* hexagonal IrRu2Co [P-6m2, no. 187]: MACE-MPA-0 (machine-learned potential) Hill shear modulus 174.0 GPa, modulus of elasticity (Hill average) 441.9 GPa, c11 598.2 GPa, c12 213.9 GPa, c13 178.6 GPa, c33 545.9 GPa
* CdCo3O4 [Pm-3m]: PET-OMat-S (machine-learned potential) (remark: not the ground state) Hill shear modulus 58.04 GPa, modulus of elasticity (Hill average) 154.4 GPa, c11 223.6 GPa, c12 115.0 GPa, c44 60.67 GPa, Hill-averaged Poisson ratio 0.330
* wurtzite GaP [P6_3mc, no. 186]: GFN1-xTB (tight binding) Hill shear modulus 39.42 GPa, modulus of elasticity (Hill average) 99.38 GPa, energy relative to zinc blende 7.75 meV/atom, Hill-averaged Poisson ratio 0.260, hardness (Vickers, empirical estimate) 5.953 GPa, polycrystalline longitudinal sound velocity 5.726 km/s; vs expt.: GaP (F-43m): shear modulus 56 GPa (polycrystal, 298 K), Young's modulus 140 GPa, Poisson's ratio 0.31 (single crystal), microindentation hardness 9.2 GPa (300 K), longitudinal speed of sound 6.3 km/s
* tetragonal K2TaBiO6 [P4/mmm, no. 123]: PET-MAD-S 1.6 (machine-learned potential) Hill shear modulus 108.5 GPa, modulus of elasticity (Hill average) 260.2 GPa, c11 363.5 GPa, c12 46.65 GPa, c13 35.82 GPa, c33 332.7 GPa
* Sn3Si5 [P-43m]: PET-OMat-S (machine-learned potential) Hill shear modulus 37.93 GPa, modulus of elasticity (Hill average) 94.16 GPa, c11 97.29 GPa, c12 42.29 GPa, c44 47.05 GPa, Hill-averaged Poisson ratio 0.241
* trigonal CaH12O6I2 [P321, no. 150]: SevenNet-l3i5 (machine-learned potential) Hill shear modulus 7.87 GPa, modulus of elasticity (Hill average) 20.24 GPa, c11 30.65 GPa, c12 18.11 GPa, c13 6.52 GPa, c33 23.24 GPa
* monoclinic In2Ga3AlN6 [Pm, no. 6]: PET-OMat-S (machine-learned potential) Hill shear modulus 84.33 GPa, modulus of elasticity (Hill average) 212.6 GPa, Hill-averaged Poisson ratio 0.260, hardness (Vickers, empirical estimate) 12.73 GPa, polycrystalline longitudinal sound velocity 6.659 km/s, aggregate shear-wave velocity VS 3.790 km/s
* monoclinic Na4AuBiS4 [C2/m, no. 12]: PET-MAD-S 1.6 (machine-learned potential) Hill shear modulus 9.67 GPa, modulus of elasticity (Hill average) 26.36 GPa
* rhombohedral SnCSi6 [R3m, no. 160]: GFN1-xTB (tight binding) Hill shear modulus 31.32 GPa, modulus of elasticity (Hill average) 84.87 GPa, c11 142.8 GPa, c12 67.62 GPa, c13 74.91 GPa, c33 160.2 GPa
* AuIn3 [P42/mnm]: SevenNet-0 (machine-learned potential) Hill shear modulus 3.95 GPa, modulus of elasticity (Hill average) 11.45 GPa, c11 47.58 GPa, c12 42.12 GPa, c13 35.27 GPa, c33 36.66 GPa
* tetragonal Fe2Co3Pd3 [P-4m2, no. 115]: EAM (force field) Hill shear modulus 54.04 GPa, modulus of elasticity (Hill average) 147.2 GPa, c11 212.2 GPa, c12 162.7 GPa, c13 157.9 GPa, c33 215.8 GPa
* cubic LiGaC [F-43m, no. 216]: PET-OMAD-S (machine-learned potential) Hill shear modulus 118.3 GPa, modulus of elasticity (Hill average) 270.9 GPa, c11 325.9 GPa, c12 27.62 GPa, c44 101.3 GPa, Hill-averaged Poisson ratio 0.145